First-principles data

* amorphous multicomponent oxide with In, Ga and Zn cations in a mole ratio of 3:1:1, In atom (bonded to 6 O; 3.14 Å from the defect) at interstitial H (charge -1; as H on metal; nearest metals In at 1.8 Å, Ga at 1.8 Å, In at 3.1 Å, Ga at 3.1 Å and In at 3.4 Å): DFT-r2SCAN (remark: not checked against measurements; a learned potential made the glass; usually not the lowest form at this charge; without the cell's charged background, about 0.2 eV higher per unit of positive charge; with the core hole its sign may differ) initial-state ΔBE(In 1s) vs. the In mean in the defect-free film -0.13 eV, initial-state ΔBE(In 1s) vs. the same atom without the defect -0.01 eV
* (111) face of bare copper, ordered monolayer of the thiol C6H6S (R-SH → RS* + ½ H2, R = phenyl), areal density 3.64 nm⁻², 1-molecule supercell: rev-vdW-DF2 (remark: this kind of calculation missed its lab check; without the metal adatoms that real thiolates bind; such changes were mostly too negative) WF shift vs. uncoated substrate -1.01 eV
* the bcc Ta(110) / fcc Ir(111) junction, listed from the bottom up, matched at 5:6 surface cells, strained by up to 0.6%, each crystal's close-packed rows turned from the last one's by 19°: LAK + Landauer transport (remark: the same calculation in r2SCAN missed its lab check; an idealized interface) RA 0.846 fΩ m², mean electron reflectance for upward incidence from the lower Ta 56.6 %, ⟨R⟩ for electrons impinging from the top Ir lead 62.2 %, area-normalized Landauer conductance 0.7024 ×10¹⁵ S/m²
* RuO4 on the bare (110) surface of rutile TiO2, non-dissociative adsorption, θ = 0.87 nm⁻²: rev-vdW-DF2//r²SCAN+rVV10 (remark: not checked against measurements; depends on the slab's thickness) E_ads (negative for stable adsorption) -0.78 eV
* bare TiN(100) surface, reaction [CH3S]* + MoCl5 → Cl* + [CH3S]MoCl4 at a full inhibitor layer of methanethiol (bound by MeSH → CH3S* + ½ H2; 6.2 per nm²), surface cell area 1.78 nm², p = 10 Pa: transition-state theory on r²SCAN+rVV10 (remark: not checked against measurements; from a constrained structure, not a true saddle; its electronic state is in doubt; the adsorbed precursor is ionized, so this holds only at about one per cell; with estimated vibrations) log10 of the prefactor of the reaction from the adsorbed state in s⁻¹ at 400 °C 11.3, base-10 logarithm of the unimolecular rate constant from the adsorbed state in s⁻¹ at 400 °C 3.9
* MeSH adsorbed on hydroxylated monoclinic ZrO2(-111), with 4.5 bridging OH per nm², coverage 0.75 per nm², reacted: split into CH3S (on Zr) and H (on O), 1 S-H bond opened: HSE06-D3//r²SCAN+rVV10 (remark: not checked against measurements; other products may be lower) reactive adsorption energy from the gas (negative if exothermic) -1.21 eV
* free-standing Hf0.5Zr0.5O2 slab (parent phase: monoclinic P21/c, orientation: (111), cation layers: 5), layered Hf/Zr ordering, 1 adsorbed HF per face, 49 Å² surface cell: r²SCAN+rVV10 (remark: not checked against measurements) specific surface energy (mean of both faces, relative to the crystal and free HF at 0 K) 0.88 J/m², excess energy over the bulk monoclinic (P21/c) polymorph and free HF molecules at 0 K 268.4 meV per cation, binding energy per adsorbed HF relative to the pristine film (negative for favorable binding) -2.341 eV
* Si (silicon) (No. 227), ordered alloy with In substituting for 1 of 16 Si atoms, cell formula Si15In, SG F-43m, charge 0, shear plane (111), shear direction [11-2], other σ_ij = 0: DFT-r2SCAN stored elastic energy under 21% shear deformation 104.4 meV per atom, stored elastic energy under 24.5% shear deformation 136.3 meV per atom, stored elastic energy under 28% shear deformation 170.3 meV per atom, stored elastic energy under 31.5% shear deformation 206.1 meV per atom, stored elastic energy under 35% shear deformation 242.1 meV per atom, stored elastic energy under 38.5% shear deformation 277.3 meV per atom
* the reaction SiF3CH3* → CH3* + SiF3* on Ru(0001): harmonic transition-state theory on RPBE//rev-vdW-DF2 log₁₀(k_−1/s⁻¹), reverse step, per site with θ = 1 for each reacting adsorbate, T = 300 °C -1.5, log10 of the fraction of gas-phase collisions with the surface that lead to reaction at 300 °C -18.1
* an O vacancy with added 2 F near the interface of amorphous Al2O3 on amorphous In3GaZn2O8, 0.4 Å into the amorphous In3GaZn2O8 from interface 1: HISS (remark: one site in one model; not checked against measurements) binding energy of 2 F relative to free atoms (positive = bound), in charge state 0 before and after 10.25 eV
* the gas-phase dissociative ionization e⁻ + ZnCpEt → ZnEt + Cp⁺ + 2 e⁻: ωB97M-V//ωB97X-D3(BJ) (remark: not checked against measurements) 0 K thermochemical limit for the reaction 11.38 eV
* adsorbate-free Si0.5Ge0.5(100) with p(2×2) dimer buckling, recoil ejection of Si from the surface, kick along the outward normal to the Si atom, which has 2 Si-Ge and 1 Si-Si bonds to the surface and lies 0.90 Å below the highest atom, 1.22 nm² cell at 0 K, one trajectory after a recoil of 6.718 eV: r²SCAN molecular dynamics net upward shift of the silicon atom 88.49 fs into the trajectory 3.57 Å, net upward shift of the silicon atom 116.31 fs into the trajectory 4.02 Å, net upward shift of the silicon atom 156.06 fs into the trajectory 4.52 Å